Be15Cu2Nb2 (R-3m, #166); r²SCAN; bulk modulus B: 151 GPa